{"formula": "amorphous SiO2 surface carrying 4.1 × 10¹⁴ OH/cm²", "case": "band of the O-H stretch of OH bonded to Si (2 modes per cell) at the reacting site before the step O-H* + SiMe3(NEt2) → O-SiMe2(NEt2)* + CH4, 1.5 nm² surface cell", "xc": "rev-vdW-DF2", "remark": "such values missed their lab check in r2SCAN+rVV10; one small patch, and a learned potential made the glass", "harmonic wavenumber (intensity-weighted mean) [cm-1]": 3716}
{"formula": "hydroxylated monoclinic HfO2(-111), with 2.3 terminal OH and 2.3 bridging OH per nm²", "case": "band of the Hf-O stretch of OH bonded to Hf (3 modes per cell), 1.3 nm² cell", "xc": "rev-vdW-DF2", "remark": "such values missed their lab check in r2SCAN+rVV10", "harmonic wavenumber (intensity-weighted mean) [cm-1]": 517}
{"formula": "bare Mo(110) surface", "case": "band of the antisymmetric deformation of CH3 bonded to three Mo (mixed with the umbrella of CH3 bonded to three Mo; the lower in wavenumber of 2 such; one mode per cell) at the reacting site after the step NMe2* → NMe* + CH3* (earlier: NMe2 is adsorbed alone), 1.1 nm² surface cell", "xc": "rev-vdW-DF2", "remark": "such values missed their lab check in r2SCAN+rVV10; the product may have lower forms", "harmonic wavenumber [cm-1]": 1253}
{"formula": "hexagonal gallium nitride", "case": "Fe substitutional on Ga adjacent to the Be interstitial (Fe_{Ga}–Be_{i}), charge +1, Cs symmetry, local vibrational mode: the 4th highest of 7, in a phonon gap", "xc": "r²SCAN", "remark": "its lab check passed, but had no case like this", "harmonic wavenumber [cm-1]": 500}
{"formula": "β-Si3N4(0001) covered with OH (6.0 nm⁻²) and NH (6.0 nm⁻²)", "case": "band of the N-H stretch of hydrogen-bonded NH bonded to two Si (one mode per cell) at the reacting site before the step O-H* + Hf(NMe2)4 → O-Hf(NMe2)3* + HNMe2, 1.5 nm² surface cell", "xc": "r2SCAN+rVV10", "remark": "such values missed their lab check in r2SCAN+rVV10", "harmonic wavenumber [cm-1]": 3406, "harmonic wavenumber with D in place of H [cm-1]": 2488}
{"formula": "hydroxylated tetragonal SrTiO3(001), SrO-ended, with 3.3 OH that bridge two Sr and 3.3 lattice OH per nm²", "case": "band of the Ti-O stretch of OH bonded to two Sr and Ti (mixed with the symmetric Sr-O stretch of OH bonded to two Sr and Ti; skeletal bend at OH bonded to two Sr and Ti; 3 modes per cell), 1.2 nm² surface cell", "xc": "r2SCAN+rVV10", "remark": "such values missed their lab check in r2SCAN+rVV10; the real surface's full reconstruction is left out; less sure, as it couples to atoms that were held", "harmonic wavenumber (intensity-weighted mean) [cm-1]": 471, "harmonic wavenumber with D in place of H [cm-1]": 456}
{"formula": "Ge(100)-(2×1), with one H on each dimer atom", "case": "band of the scissor of CH2 bonded to C and N (mixed with the antisymmetric deformation of CH3 bonded to N; one mode per cell) at the reacting site after the step Ge-H* + Hf(NEtMe)4 → Ge-NEtMe* + HfH(NEtMe)3, 1.3 nm² cell", "xc": "rev-vdW-DF2", "remark": "the product may have lower forms", "harmonic wavenumber [cm-1]": 1415}
{"formula": "amorphous InGaZnO4 surface carrying 6.9 × 10¹⁴ OH/cm²", "case": "band of the antisymmetric deformation of CH3 bonded to Al (4 modes per cell) at the reacting site before the step O-H* + O-AlMe2* → (O)2AlMe* + CH4 (earlier: AlMe3 monomer binds at O-H and loses Me as CH4), 1.2 nm² surface cell", "xc": "PBEsol", "remark": "such values missed their lab check in r2SCAN+rVV10; one small patch, and a learned potential made the glass", "harmonic wavenumber (intensity-weighted mean) [cm-1]": 1389}
{"formula": "wurtzite aluminum nitride", "case": "Ca substitutional on Al adjacent to the H interstitial (Ca_{Al}–H_{i}), charge 0, Cs symmetry, local vibrational mode: the 2nd highest of 3, a bend or wag of H across its bond to N", "xc": "r²SCAN", "harmonic wavenumber [cm-1]": 1050}
{"formula": "zinc-blende gallium arsenide", "case": "Cu substitutional on Ga adjacent to a N substitutional on As (Cu_{Ga}–N_{As}), charge -2, C3v symmetry, local vibrational mode: the 2nd highest of 2", "xc": "HSE06 at r2SCAN's lattice", "harmonic wavenumber (64-site cell, one k-point) [cm-1]": 402}
{"formula": "4H-silicon carbide", "case": "Be substitutional on Si adjacent to the F interstitial (Be_{Si}–F_{i}), 4H polytype, charge -1, C1 symmetry, local vibrational mode: the 3rd highest of 5, in a phonon gap", "xc": "HSE06 at r2SCAN's lattice", "remark": "its lab check passed, but had no case like this", "harmonic wavenumber [cm-1]": 723}
{"formula": "H-saturated Si0.5Ge0.5(100)-(2×1) with one H per dimerized surface atom", "case": "band of the antisymmetric C-H stretch of CH3 bonded to N (mixed with the antisymmetric C-H stretch of CH3 bonded to C; the higher in wavenumber of 2 such; one mode per cell) at the reacting site after the step Si-H* + Hf(NEtMe)4 → Si-Hf(NEtMe)3* + HNEtMe, 1.2 nm² surface cell", "xc": "rev-vdW-DF2", "remark": "one random arrangement of the alloy; the product may have lower forms", "harmonic wavenumber [cm-1]": 3007}
{"formula": "otherwise H-passivated (110) surface of Si", "case": "band of the symmetric Ge-H stretch of GeH3 bonded to Ge (2 modes per cell) at the reacting site after the step Ge2H6(g) → GeH3* + GeH3* (at two bonded surface atoms (bare Ge and bare Ge)), 1.3 nm² surface cell", "xc": "r2SCAN+rVV10", "remark": "the product may have lower forms", "harmonic wavenumber (intensity-weighted mean) [cm-1]": 2114, "anharmonic wavenumber (Morse estimate) [cm-1]": 2036, "harmonic wavenumber with D in place of H [cm-1]": 1499}
{"formula": "bare Rh(111) surface", "case": "band of the antisymmetric C-H stretch of CH3 bonded to Al and Rh (2 modes per cell) at the reacting site before the step Cl* + AlMe2* → AlMe2Cl (earlier: AlMe2Cl monomer dissociates at its bond to Cl), 1.0 nm² surface cell", "xc": "r2SCAN+rVV10", "remark": "such values missed their lab check in r2SCAN+rVV10", "harmonic wavenumber (intensity-weighted mean) [cm-1]": 3014, "anharmonic wavenumber (Morse estimate) [cm-1]": 2871, "harmonic wavenumber with D in place of H [cm-1]": 2228}
{"formula": "zinc-blende indium phosphide", "sg": "F-43m", "case": "C substitutional on P adjacent to a P vacancy defect (C_{P}–Vac_{P}), charge 0, C1 symmetry, local vibrational mode: the highest of 3, mainly a stretch of In-C", "xc": "r²SCAN", "harmonic wavenumber [cm-1]": 565, "harmonic wavenumber (64-site cell, one k-point) [cm-1]": 575, "harmonic wavenumber (¹³C in place of ¹²C at the defect's C) [cm-1]": 544}